Calculated properties

GaN, nearest-neighbor $\mathrm{Li_{Ga}}$–$\mathrm{Mg_{Ga}}$ pair, net spin 2 μB at charge +1 and 1 μB at charge 0
functional: DD-r2SCAN + one-dimensional multiphonon theory with HSE06 coupling
remark: the same atoms are lower as another defect; other routes probably dominate; such values missed their lab check badly, and real capture can be far faster
σ$_{n}$(T = 300 K) for direct multiphonon capture of an electron at a defect of charge +1: 5.5e-24 cm²

reaction Cu(hfac)(cod)* → Cu(hfac)* + cod* on Al-terminated θ-CuAl2(001) precovered with 1.6 CH3CH(CH2)CH3 per nm², 1.83 nm² cell, cod: 1,5-cyclooctadiene, hfac: hexafluoroacetylacetonate
functional: harmonic transition-state theory on rev-vdW-DF2
remark: this method missed its lab check on clean surfaces' barriers; the layer has a lower arrangement that the search missed; the saddle has no imaginary mode on a rigid slab; the surface itself rearranges; the layer rearranges into a lower form than its reference; may be too fast, as any rise to the separated fragments isn't counted; further bonds break past the saddle
log10 of the reactive sticking coefficient at 300 °C, neglecting site blocking by the layer: 0.0

bare Al(111), N atom (bonded to 2 C and Hf; one of 2 alike) of intact adsorbed HfCp(NMe2)3, coverage 0.91 per nm²
functional: PBEsol ΔSCF on r2SCAN+rVV10 geometries
remark: its lab check passed, but had no case like this; the hole is probably overscreened in this small cell; a charge-transfer final state, so the main line may lie higher
N 1s BE (vs. E$_{F}$, one-point calibration to experiment): 399.44 eV

clean Au(111) single-crystal surface, ordered monolayer of the alkyne C14H26 (R-C≡CH → RCC* + ½ H2, R = dodecyl), 5.49 molecules per nm², 2 per cell
functional: r2SCAN+rVV10 on rev-vdW-DF2 geometries
remark: not checked against measurements; without the herringbone reconstruction
ΔE$_{rxn}$ per molecule (vs uncoated surface + gas, negative if favourable): -0.85 eV
bare-substrate work function: 5.28 eV

SrO-terminated tetragonal SrTiO$_{3}$(001), initially bare, with 7.4 O per nm² each replaced by 2 Cl, reaction O(surface) + 2 HCl(g) → 2 Cl(surface) + H2O(g), 1.21 nm² cell
functional: HSE06//r2SCAN+rVV10
remark: not checked against measurements; a rebuilt layer, which a real surface needn't reach
avg. reaction energy, zero to current coverage: -1.99 eV
interval-averaged reaction energy (coverage from 5.0/nm² to the current coverage): -1.13 eV

amorphous mixed oxide of indium, gallium and zinc in the atomic proportions 2:1:3, In atom (bonded to 6 O; 3.91 Å from the defect) at an O vacancy (charge +2; the missing O was bonded to 2 In and 2 Zn; nearest metals In at 2.4 Å, In at 2.4 Å, Zn at 2.6 Å, Zn at 3.4 Å and Zn at 3.5 Å)
functional: r2SCAN meta-GGA
remark: not checked against measurements; a learned potential made the glass; without the cell's charged background, about 0.2 eV higher per unit of positive charge; with the core hole its sign may differ
In 1s binding energy shift without final-state effects, relative to the In average in the defect-free film: -0.07 eV
initial-state ΔBE(In 1s) vs. the same atom without the defect: 0.02 eV

Ga on W's site in amorphous W50Si20N30, mean over sites
functional: r2SCAN meta-GGA
remark: a learned potential made the glass
net atomic charge of Ga from Bader analysis: 0.81 e
V$_{Bader}$(Ga): 11.6 Å³
magnetic moment per Ga atom: 0 Bohr magnetons
distance between Ga and the closest atom: 1.98 Å

Ni$_{2}$Al$_{3}$ (space group P$\bar{3}$m1), Fe diffusion via vacancies, on Ni's site, paired with a vacancy of Ni
functional: optB86b-vdW on r2SCAN geometries
remark: the same calculation in r2SCAN missed its lab check; the whole cell distorts, so it may depend on the cell's size
extrinsic diffusion activation energy (fixed vacancy concentration): 2.61 eV

the reaction NiCp2* → Ni(Cp)* + (Cp)* on Ni/Si-terminated NiSi(111) precovered with 2.6 H per nm², 1.54 nm² cell
functional: rev-vdW-DF2
remark: this method missed its lab check on clean surfaces' barriers; DFT didn't follow the whole path
forward activation barrier from the adsorbed reactant: 1.55 eV

α-Al2O3 (space group R-3c), Ga on Al's site next to a vacancy of Al, charge -2, spin 1/2, about C1 symmetry, nucleus: Al with 6 O at 1.83 to 1.96 Å, 1.86 Å from the atom with the most spin
functional: HSE06 hybrid DFT
²⁷Al quadrupolar coupling constant: -1.78 MHz
EFG asymmetry (V$_{xx}$ − V$_{yy}$)/V$_{zz}$: 0.38
Voronoi atomic spin population ρ: -0.007 electrons
N$_{s}$↑ − N$_{s}$↓ in the atom's PAW sphere: -0.003 electrons
net p-electron spin within the atom's projector augmented-wave sphere: -0.005 electrons
d contribution to the site's PAW-sphere spin magnetisation: -0.001 electrons

amorphous mixed oxide of indium, gallium and zinc in the atomic proportions 10:1:1, H atom (of a hydroxyl; nearest O at 0.968 and 2.60 Å; its O has In at 2.15 Å (which has 5 O), In at 2.16 Å (5 O), In at 2.33 Å (6 O)) at interstitial H (charge +1; as a hydroxyl; nearest metals In at 2.7 Å, In at 2.7 Å, In at 2.9 Å, Zn at 3.1 Å and In at 3.1 Å)
functional: LAK on r2SCAN geometries
remark: such values missed their lab check, which had only other elements; a learned potential made the glass
²H QCC (C_Q): 0.294 MHz
electric-field-gradient (EFG) asymmetry η: 0.04

polar o-ZrO$_{2}$ co-doped with cation-site La (3.12%) and anion-site H (1.56%), stress-free, one quasi-random Zr31LaO63H cell, single domain, axis 1 the long one and 3 along the polarization as counted from fluorite
functional: HSE06 hybrid DFT
remark: not checked against measurements
piezoelectric stress constant e33: -1.40 C/m2
piezoelectric stress constant e31: -2.03 C/m2
piezoelectric stress constant e32: -1.75 C/m2
piezoelectric stress constant e15: -0.34 C/m2
piezoelectric stress constant e24: 0.60 C/m2

substitutional H on an O site in amorphous gallium zinc oxide (Ga/Zn = 5/1), mean over 17 sites with 3 Ga around the site
functional: HSE06 hybrid DFT
remark: a learned potential made the glass; not checked against measurements; the RPA puts such levels lower in energy; at some sites another trap is over 1 eV lower
transition level ε(−1/+1) measured down from the CBM: -0.05 eV
position of the +1/-1 charge-state transition below the conduction band bottom, once each charge state has taken any downhill hop: -0.16 eV

(101) surface of α-cristobalite SiO$_{2}$ with 4.9 Q³ silanols/nm², band of the bend of OH bonded to Si (mixed with the Si-O stretch of OH bonded to Si; the higher in wavenumber of 2 such; one mode per cell) at the reacting site before the step O-HfCl3* + tBuOH → O-HfCl2(OtBu)* + HCl (earlier: HfCl4 binds at O-H and loses Cl as HCl), 1.6 nm² cell
functional: r2SCAN+rVV10
remark: not checked against measurements
absolute IR intensity A per cell (E-field perpendicular to the surface): 59 km/mol

gas-phase abstraction Cu(P(CH3)3)(acac) + NH2 → Cu(P(CH2)(CH3)2)(acac) + NH3, acac: acetylacetonate
functional: PW6B95-D3(BJ)//ωB97X-D3(BJ)
remark: the same calculation in ωB97M-V missed its lab check on transition metals' reaction enthalpies
298 K reaction enthalpy: -41.0 kJ/mol

a shorted capacitor of polar (Pca21) Hf0.5Zr0.5O2 (111) between Rh(111) electrodes, 6 cation planes thick, ordered alloy, fcc Rh strained to fit the film, abrupt single-domain model, polarization counted from cubic fluorite, with 1 O added for each outermost cation at its top interface, polarized away from the top interface, at the interface that the polarization points away from
functional: r2SCAN+rVV10
remark: not checked against measurements; the film reconstructed here
out-of-plane separation Δz between the film's outermost cations and the electrode's terminating plane: 3.50 Å
corrugation of the electrode plane nearest the film: 0.28 Å
area-normalized Bader charge of the adjacent half-electrode: 7.01 e/nm²
mean Bader charge q$_{Bader}$ of the film's outermost O: -1.02 e
maximum vertical offset Δz of the film's O from its outermost cations (positive toward the electrode): 2.40 Å

Al(CH3)2 adsorbed on Al/Sc-terminated Al3Sc(111) precovered with 10.3 Sc per nm², 1.16 nm² cell
functional: rev-vdW-DF2
net Bader charge of the adsorbate: -1.35 e
work function shift upon adsorption: -0.39 eV
top harmonic vibrational frequency of the adsorbed species: 2998 cm^-1

bare rutile SnO2(110), ordered monolayer of the thiol C6H6S (R-SH → RS* + H*, R = phenyl, H* on a surface anion)
functional: BEEF-vdW on rev-vdW-DF2 geometries
remark: this kind of calculation missed its lab check; sensitive to the slab's thickness
most favourable monolayer density in terms of energy per molecule (of 2.33, 3.11 and 4.66): 2.33 molecules/nm²

Si$_{2}$N$_{2}$O, primary N recoil, sinoite structure, axes c < b < a, bonded to 3 Si, 200-atom cell at 0 K, kicked along [-0.82 0.89 1], 38° from pointing at a bonded neighbour, on a line that passes 1.0 Å from the O atom 2.5 Å ahead, one trajectory after a recoil of 20.6 eV
functional: r2SCAN molecular dynamics
shortest O-Si interatomic distance in the supercell during the trajectory: 1.52 Å
closest approach between any two silicon atoms in the cell: 2.39 Å

amorphous In-Ga oxide (In:Ga = 3:1), O atom (bonded to 3 In and 1 Ga; 2.37 Å from the defect) at interstitial H (charge +1; as a hydroxyl; nearest metals In at 2.4 Å, In at 2.6 Å, Ga at 2.8 Å, In at 2.8 Å and In at 3.0 Å)
functional: r2SCAN meta-GGA
remark: not checked against measurements; a learned potential made the glass; includes a lasting rearrangement of the glass; without the cell's charged background, about 0.2 eV higher per unit of positive charge; with the core hole its sign may differ
O 1s binding energy shift without final-state effects, relative to the O average in the defect-free film: 0.00 eV
initial-state ΔBE(O 1s) vs. the same atom without the defect: 0.09 eV

reaction H2* → 2 H* on Si-terminated IrSi(011) (axes b < a < c) precovered with 12.7 H per nm², 1.57 nm² cell
functional: harmonic transition-state theory on rev-vdW-DF2
remark: this method missed its lab check on clean surfaces' barriers; DFT didn't follow the whole path
log10 of the forward rate constant in s⁻¹ at 200 °C: 9.3
log10 of the forward rate constant in s⁻¹ at 300 °C: 9.6
log10 of the forward rate constant in s⁻¹ at 400 °C: 9.8
log10 k$_{b}$ (s⁻¹ per site, unit coverages) at 300 °C: 9.3
log10 of the reactive sticking coefficient at 300 °C, neglecting site blocking by the layer: -1.8

subsurface interstitial C under the N-terminated ε-TaN(10-11) surface, 1.2 C atoms/nm², most stable site up to 2.15 Å deep
functional: BEEF-vdW on rescaled rev-vdW-DF2 geometries
remark: the same calculation in rev-vdW-DF2 missed its lab check on pure metals; a host atom moved far off its site; metastable, as a structure with a displaced host atom lies lower
ΔE$_{abs}$ of C vs. gas-phase CH$_{4}$ − 2 H$_{2}$ (negative = exothermic): 2.40 eV
energy relative to adsorbed C: 0.59 eV

pyridine adsorbate on pristine GaSb(110), coverage 0.63 per nm², intact
functional: r2SCAN+rVV10 in VASP
remark: this method missed its lab check
adsorption energy, defined as E(adsorbate/surface) − E(surface) − E(free adsorbate): -1.32 eV

the reaction SiFN(CH3)2* → SiN(CH3)2* + F* on Co/Si-terminated CoSi2(110)
functional: harmonic transition-state theory on r2SCAN+rVV10//rev-vdW-DF2
remark: the same calculation in rev-vdW-DF2 missed its lab check on barriers
log10 k$_{b}$ (s⁻¹ per site, unit coverages) at 300 °C: 3.5

Si, nearest-neighbor $\mathrm{Se_{Si}}$–$\mathrm{Te_{Si}}$ pair, in its lowest form at each charge
functional: DD-r2SCAN
transition level ε(0/+1) measured from the VBM: 0.98 eV
linear pressure coefficient of ε(+1/0) − E$_{VBM}$: -12 meV/GPa
pressure coefficient of E$_{C}$ − ε(+1/0): -5 meV/GPa

Ni$_{3}$Al (space group Pm$\bar{3}$m), random distribution of Al on the Ni sublattice, 12.0 per 100 lattice sites, or 16% of the Ni sites, begun with parallel moments, atoms at rest, averaged over directions
functional: LDA + Kubo-Greenwood on PBEsol geometries
remark: spin-orbit coupling, which is left out, would probably raise it; any ferromagnetism of this host is weak, and may not be real
single-spin-channel residual resistivity ρ$_{0}$ (spin parallel to the initial magnetisation): 280 μΩ-cm
single-spin-channel residual resistivity ρ$_{0}$ (spin antiparallel to the initial magnetisation): 280 μΩ-cm

Ga(OH)$_{2}$(H$_{2}$O)-NHGa(OH)$_{2}$(H$_{2}$O) + H2C2O4 Ga-N bond-cleavage step in water, on a cluster model of GaN, 3 further explicit waters, etchant at 1 mol/L, a path on which the metal first binds the new group
functional: r2SCAN-D4/SMD//B3LYP-D4
remark: this method missed its lab check; the change with temperature is unreliable; rough, as its top isn't a saddle; the metal has fewer neighbors than in many solids, so may react far more easily than its film; the metal may hold too few waters; ωB97M-V's barriers on metals are below measured ones; forms with a further bridge, which can be much lower, were left out
log10(k$_{Eyring}$/s⁻¹) per bond at 80 °C with 1 mol/L etchant: 1.5

non-crystalline In-Zn oxide of metal composition In:Zn = 5:1, O atom (bonded to 3 In at 2.05 to 2.09 Å), defect-free, quenched sample 4
functional: r2SCAN meta-GGA
remark: such values missed their lab check; a learned potential made the glass
¹⁷O quadrupolar coupling constant C_Q: 5.01 MHz
electric-field-gradient (EFG) asymmetry η: 0.14

SiGe (F-43m) with Zn on 1.56% of the Ge sites (3.7×10²⁰ cm⁻³), ordered alloy, periodic array of neutral dopants, at the undoped r2SCAN lattice, no spin-orbit coupling
functional: TASK on r2SCAN geometries
remark: the same calculation in HSE06 missed its lab check; the mass is rough, as the band is strongly mixed
m*$_{h}$,opt: 0.332 m₀
ω$_{p}$ (unscreened): 1.74 eV

InP (F-43m) with Hf on 3.12% of the In sites (6.1×10²⁰ cm⁻³), periodic array of neutral dopants, at the undoped r2SCAN+rVV10 lattice
functional: r2SCAN meta-GGA
remark: not checked against measurements; dopant states pin the Fermi level, so the carrier count is an estimate
spin–orbit coupling (SOC) contribution to the Fermi level position above the conduction band bottom for rigid-band filling of the pure host to the same electron density: -0.001 eV

HCOO adsorbed on Ru(10-15) precovered with 1.2 chd per nm², 1.69 nm² cell, chd: 1,3-cyclohexadiene
functional: rev-vdW-DF2
closest O(ads)–Ru(surf) contact: 2.09 Å
d(O–C) in the adsorbate: 1.27 Å
d(C–H) in the adsorbate: 1.11 Å

gaseous Ti(OMe)4(AsH3)⁻, doublet, in loosely held pieces, anion of: (arsine)tetramethoxotitanium
functional: ωB97X-D3(BJ)
shortest Ti–O distance: 1.909 Å
interatomic distance d(Ti-As): 4.024 Å